the Σ43 (335)[1-10] symmetric tilt grain boundary in bcc Ta by PBEsol + Landauer transport (remark: the same calculation in r2SCAN missed its lab check; a lower structure may exist; may depend on the cell's size) → specific resistance 0.531 fΩ m², average reflection probability R 48.4 %, Landauer conductance per unit cross-sectional area 0.9121 ×10¹⁵ S/m²
one W atom on free-standing pristine monolayer WSe₂ in the 1H phase, under 2% biaxial tension by r²SCAN+rVV10 (remark: this method missed its lab check; a lower state that displaces an atom of the sheet isn't counted) → depth of the deepest binding site below the free-atom energy (positive if bound) 4.00 eV, formation energy at the most stable site, referenced to bulk W 4.35 eV
Cr23C6-type Co₂₃B₆ by rev-vdW-DF2 (remark: not checked against measurements; a lower electronic state may exist) → ΔfH at T = 298 K within the harmonic approximation -0.152 eV atom⁻¹
non-crystalline HfO₂ with 6.7 surface OH groups per square nanometer, reaction O-H* + Hf(NMe2)4 → O-Hf(NMe2)3* + HNMe2 (Hf(NMe2)4 = tetrakis(dimethylamido)hafnium) at a full inhibitor layer of (diethylamino)trimethylsilane (bound by SiMe3(NEt2) + H* → SiC3H9* + C4H11N; 2.5 per nm²), supercell area of 1.19 nm² by ωB97M-V//r²SCAN+rVV10 (remark: not checked against measurements; a surface atom is drawn up, over an unknown barrier; one patch of a glass that a learned potential made) → ΔE, separated reactants → adsorbed products -0.70 eV, ΔE_rxn (separated reactants → separated products) -0.15 eV
polar orthorhombic (Pca2_1) HfO₂, Gd on 6.25% of cation sites, Si on 3.12% of cation sites, compensating O vacancies on 1.56% of O sites, 0 GPa, Hf₂₉Gd₂SiO₆₃ quasirandom supercell, single configuration by r²SCAN+rVV10 → mean qB(Gd) 2.21 e, mean qB(Hf) 2.73 e, mean qB(Si) 3.30 e, mean qB(O) -1.38 e
clean copper (111) surface, acetylacetone (enol) adsorbed, cell footprint 0.88 nm², gas pressure set to 10 Pa by transition-state theory on rev-vdW-DF2//r²SCAN+rVV10 (remark: this method missed its lab check on desorption) → log10(equilibrium coverage) of the molecularly adsorbed species at 250 °C, as a fraction of sites and with reactions neglected -7.8
polar orthorhombic Hf₀.₅Zr₀.₅O₂ with Sn substituting for 6.25% of the cations, (001) film with εxx = εyy = 0% in the film plane, one quasirandom Hf₁₅Zr₁₅Sn₂O₆₄ supercell, monodomain, index 1 for the long axis, index 3 for the polarization direction relative to fluorite by DFT (LDA) (remark: not checked against measurements) → piezoelectric stress constant e33 -1.77 C/m², piezoelectric stress constant e31 -1.58 C/m², piezoelectric stress constant e32 -1.60 C/m², piezoelectric stress constant e15 -0.23 C/m², piezoelectric stress constant e24 0.66 C/m²
gaseous Sn(NHMe)(NEtMe), name: (ethylmethylamido)(methylamido)tin by ωB97M-V//ωB97X-D3(BJ) → N 2p contribution to the orbital from which the electron is removed in vertical ionisation 76 %, H 1s contribution to the orbital from which the electron is removed in vertical ionisation 12 %, C 2p contribution to the orbital from which the electron is removed in vertical ionisation 6 %, r_rms of the orbital vacated on vertical ionisation 1.8 Å
a free-standing (011) film of 5 cation layers cut from monoclinic (P21/c) ZrO2, bare by PBEsol on r²SCAN+rVV10 geometries (remark: not checked against measurements) → surface formation energy (mean of both faces) 1.64 J m⁻², energy with respect to the bulk monoclinic (P21/c) phase 775.7 meV per cation, absolute vacuum-level difference between the two surfaces 0.36 eV
amorphous In-Ga oxide (In:Ga = 1:1), Ga atom (neighbours O at 1.81, 1.82 and 1.83 Å; nearest metal Ga at 2.71 Å; 1.75 Å from the defect) at an O vacancy (charge +1; the missing O was bonded to 1 In and 2 Ga; nearest metals Ga at 1.7 Å, Ga at 1.7 Å, In at 2.6 Å, In at 3.6 Å and In at 3.9 Å) by HSE06 on r²SCAN geometries (remark: not checked against measurements; a learned potential made the glass; this method's Ga and In couplings were 30 to 70% too small in two measured radicals; the isotropic part lacks core polarization; this form is never the stable one in HSE06) → ⁶⁹Ga isotropic hyperfine coupling constant 604 MHz, ⁶⁹Ga principal hyperfine coupling (smallest in magnitude) 549 MHz, principal ⁶⁹Ga HFCC (middle in magnitude) 552 MHz, largest-magnitude ⁶⁹Ga A-tensor principal component 712 MHz
*CH₂C(O)CHC(CH)O → *CH₂C(O)CHC(C)O + *H over Ru(10-11) by optB88-vdW//rev-vdW-DF2 (remark: the same calculation in rev-vdW-DF2 missed its lab check) → ETS − EIS, with the adsorbed reactant as initial state 0.49 eV
tetragonal (P42/nmc) ZrO2 with C on 6.25% of the cation sites, stress-free, one quasi-random Zr30C2O64 cell by r²SCAN+rVV10 (remark: the tetragonal cell is distorted, and is tetragonal only on average) → ⟨Z*⟩ of C 2.61 e, ⟨Z*⟩ of Zr 5.37 e, ⟨Z*⟩ of O -2.60 e
InGaZnO₄:Ti (R3m, 25% substitution on the Zn site, [Ti] = 3.1×10²¹ cm⁻³), crystal with separate Ga and Zn layers, neutral dopants in a periodic supercell, undoped r2SCAN lattice parameters, without SOC by TASK on r²SCAN geometries (remark: the same calculation in HSE06 missed its lab check; dopant states pin the Fermi level, so the carrier count is an estimate) → electron optical mass parallel to c for the rigid-band host at equal carrier concentration 1.01 m₀, basal-plane (⊥ c) electron conductivity mass of the pristine host under equivalent rigid-band n-type doping 0.502 m₀
gas-phase ion-pair formation e⁻ + SiF(OMe) → Si(OMe)⁺ + F⁻ + e⁻ by CCSD(T)//ωB97X-D3(BJ) (remark: not checked against measurements) → reaction threshold energy from thermochemistry at 0 K 9.39 eV
P in place of one Mo atom 4.6 Å below the Si-terminated hexagonal MoSi2(10-11) surface by BEEF-vdW on rescaled rev-vdW-DF2 geometries (remark: the same calculation in rev-vdW-DF2 missed its lab check on pure metals) → reaction energy of P-for-Mo substitution by PH₃ gas, with 3/2 H₂(g) and solid Mo as by-products 4.20 eV
aqueous conversion of [Al(HSO3)(OH)(H2O)4]⁺ (octahedral, singlet, ligand bound by 1 O, protonated at O) to [Al(SO3)(H2O)5]⁺ (octahedral, singlet, ligand bound by 1 O), balanced by liquid water; ligand, in any protonation state: sulfite by LC-ωPBE-D3(BJ)/SMD//B3LYP-D4 with no outer waters (remark: not checked against measurements) → standard free energy change ΔG° at 25 °C -0.7 kJ/mol
Sc substituting for Al at the metastable form of the coincidence interface of Al3Sc(111) with N-terminated wurtzite AlN(000-1), antisite areal density 1/1.16 nm⁻², 4:13 coincidence-site supercell, twisted by 13.9°, with 3.2% and 3.2% strain on AlN by DFT-r2SCAN (remark: not checked against measurements; an idealized interface, with no sites tried inside the AlN; the clean interface may be only metastable; the fracture surfaces are metastable; a lower, rearranged form isn't counted; the conductor would break within itself first) → ΔE_seg (free surface) for an antisite atom moving from a bulk Al₃Sc substitutional site onto the Al₃Sc fracture surface, negative if bound -1.77 eV
gas-phase EI fragmentation ZnH(SiH₃) + e⁻ → [Zn(SiH₃)]⁺ + H + 2e⁻ by CCSD(T)//ωB97X-D3(BJ) (remark: not checked against measurements) → reaction threshold energy from thermochemistry at 0 K 10.09 eV
amorphous In-Zn oxide (In:Zn = 1:3), O atom (bonded to 1 In and 3 Zn; 3.33 Å from the defect) at an O vacancy (charge 0; the missing O was bonded to 1 In and 3 Zn; nearest metals Zn at 1.7 Å, Zn at 1.8 Å, In at 2.0 Å, Zn at 2.4 Å and In at 3.3 Å) by DFT-r2SCAN (remark: not checked against measurements; a learned potential made the glass; with the core hole its sign may differ) → O 1s XPS binding energy shift (initial-state approximation) referenced to the mean of all O sites in the defect-free film -0.18 eV, initial-state ΔBE(O 1s) vs. the same atom without the defect -0.04 eV
hydrogenated amorphous silicon nitride (a-SiN:H, 20 at.% H, Si₄₄N₆₂H₂₆ supercell), one NH3 molecule, at the TS, bottleneck of one cell, ring = 8 Si + 8 N, d(bottleneck center–nearest atom) = 1.26 Å in the unperturbed host, guest–host d_min = 1.48 Å for H···N by r²SCAN+rVV10 (remark: the glass is a bond-switching model; for the intact gas, which may also react with the glass) → highest harmonic frequency from the guest-only partial Hessian 3490 cm-1, harmonic wavenumber ν̃ of the 2nd highest guest mode in a rigid glass matrix 3390 cm-1, harmonic wavenumber ν̃ of the 3rd highest guest mode in a rigid glass matrix 2650 cm-1, 4th highest harmonic frequency from the guest-only partial Hessian 1650 cm-1, 5th highest harmonic frequency from the guest-only partial Hessian 1570 cm-1, 6th highest harmonic frequency from the guest-only partial Hessian 1350 cm-1
electron-induced dipolar dissociation of gaseous SnF₄(NH₃) into F⁻ and SnF₃(NH₃)⁺ by ωB97M-V//ωB97X-D3(BJ) (remark: not checked against measurements) → reaction threshold energy from thermochemistry at 0 K 9.20 eV
Ta(HF)NF₂_ad on N-term. ε-TaN(10-11) by RPBE//rev-vdW-DF2 (remark: the same calculation in rev-vdW-DF2 missed its lab check; some starts fell apart, so it may be short-lived) → E_form using solid Ta and HF, NH₃ and H₂ gases as references -4.43 eV
amorphous indium gallium zinc oxide with an atomic ratio of In:Ga:Zn = 1:2:1, O atom (bonded to 1 In, 1 Ga and 1 Zn; 3.35 Å from the defect) at interstitial H (charge +1; as a hydroxyl; nearest metals Ga at 2.4 Å, Ga at 2.4 Å, Ga at 2.7 Å, Ga at 2.8 Å and Ga at 3.2 Å) by DFT-r2SCAN (remark: such values missed their lab check; a learned potential made the glass; includes a lasting rearrangement of the glass) → ¹⁷O NMR quadrupolar coupling parameter C_Q 5.75 MHz, electric field gradient asymmetry parameter 0.30
(0001) face of beta-Si₃N₄ bearing 6.0 NH₂ and 6.0 NH species per square nanometre, Hf atom (in C7H13HfN2; bonded to 2 N and 5 C, and to N of the surface) of the adsorbed product of the step N-Hf(C5H5)(NMe2)2* + NH3 → N-Hf(C5H5)(NH2)(NMe2)* + HNMe2 (earlier: HfCp(NMe2)3 binds at N-H and loses NMe2 as HNMe2), surface coverage 0.67 nm⁻² by r²SCAN+rVV10 (remark: the product may have lower forms) → smallest bonded Hf–N distance 2.02 Å, longest Hf–N bond 2.06 Å, smallest bonded Hf–C distance 2.50 Å, longest Hf–C bond 2.55 Å, adsorbate–substrate bond distance d(Hf–N) 2.05 Å, height h above the top non-H atom of the adsorbate-free slab 2.0 Å
amorphous SiO2 with 4.1 OH per nm², reaction O-H* + AlMe3 → O-AlMe2* + CH4 (first ligand exchange), 1.45 nm² cell by r²SCAN+rVV10 (remark: one patch of a glass that a learned potential made; charges from the smooth valence density) → net Bader charge of the reacting H at the TS 0.50 e, net Bader charge of the reacting Al at the TS 2.32 e, net Bader charge of the reacting C at the TS -0.62 e
interstitial H₂ molecule in a-InGaZnO of composition In:Ga:Zn = 5:1:6, average over void-adjacent sites, EF = EC, referenced to gas-phase H₂ by DD-PBE0 (remark: a learned potential made the glass; not checked against measurements) → formation energy of the 0 charge state without dissociation of H₂ 0.26 eV
the reaction Co(acac)3(g) + Al(CH3)3(g) → CoAl(s) + 4 CH3CCH(g) + 6 CO(g) + 7 H2(g), acac: acetylacetonate by optB88-vdW//rev-vdW-DF2 (remark: this method missed its lab check, putting depositions too far uphill) → electronic energy change of the reaction, ΔE 16.51 eV, ΔG_rxn (200 °C, each gas at 1 bar) 4.06 eV, ΔG_rxn (300 °C, each gas at 1 bar) 1.90 eV, ΔG_rxn (400 °C, each gas at 1 bar) -0.26 eV
germanium (space group Fd-3m) substitutionally doped with arsenic to 3.4×10²⁰ atoms/cm³ (0.781 atomic percent), periodic arrangement of neutral dopant atoms, undoped bulk r2SCAN cell dimensions, without spin-orbit coupling, E_CBM evaluated at L by DFT-r2SCAN (remark: the same calculation in HSE06 missed its lab check; the sampled k-points may miss some valleys) → optical band gap widening (undoped host, same electron concentration, jellium background) 0.370 eV, m*_opt (undoped host + jellium, same electron concentration) 0.145 m₀, bare plasma energy of the jellium-doped host at the same electron density 1.80 eV
MgO [Fm-3m], in shear on (111) along [-1-12], other stresses relaxed by DFT-r2SCAN (remark: past the first instability in r2SCAN) → volumetric strain at a shear strain of 17.5% 3.6 %, volumetric strain at a shear strain of 21% 5.0 %, volumetric strain at a shear strain of 24.5% 6.6 %, volumetric strain at a shear strain of 28% 8.2 %, volumetric strain at a shear strain of 31.5% 10.0 %, volumetric strain at a shear strain of 35% 11.9 %
thermal ALD of NiSi on Ni/Si-terminated NiSi(111) from Ni(iPr-amd)2, then SiCl4, then H2, doses: 10 Pa for 2 s then 100 Pa for 10 s then 100 Pa for 10 s, with 5 s purges, iPr-amd: N,N'-diisopropylacetamidinate by a mean-field microkinetic model on optB88-vdW//rev-vdW-DF2 (worse than guessing on published processes) (remark: this model missed its lab check; growth from the precursor alone may be false; the precursor already loosens a ligand as it lands; the model has no sink for the precursor's carbon, so any that stays limits growth; no growth of NiSi, with solid C favoured; that may be false, as this functional puts deposition too far uphill; not yet steady) → net Ni gain per ALD cycle at a substrate temperature of 100 °C 0.0064 atoms/nm², net Si gain per ALD cycle at a substrate temperature of 100 °C 0.00 atoms/nm², net Ni gain per ALD cycle at a substrate temperature of 300 °C 0.031 atoms/nm², net Si gain per ALD cycle at a substrate temperature of 300 °C 0.0054 atoms/nm²
amorphous HfSiO4, one Ar atom, at one cell's bottleneck, in a ring of 3 Hf, 4 Si and 7 O atoms, centred 1.96 Å from the nearest atom of the undisturbed glass, closest contact Ar to O 2.47 Å by PBE0-D3(BJ) on r²SCAN+rVV10 geometries (remark: not checked against measurements; a learned potential made the glass; bonds of the glass change) → bottleneck energy of the easiest permeation path through the glass, relative to the permeant in vacuum 2.11 eV, migration barrier from the lowest-energy site to the highest saddle point on the most favorable path through the glass 2.02 eV
non-crystalline In-Zn oxide of metal composition In:Zn = 2:1, O atom (bonded to 2 In and 2 Zn; 3.06 Å from the defect) at an O vacancy (charge 0; the missing O was bonded to 2 In and 2 Zn; nearest metals In at 1.7 Å, Zn at 2.2 Å, In at 2.4 Å, Zn at 2.6 Å and Zn at 3.3 Å) by LAK on r²SCAN geometries (remark: such values missed their lab check; a learned potential made the glass) → ¹⁷O NMR quadrupolar coupling parameter C_Q 2.28 MHz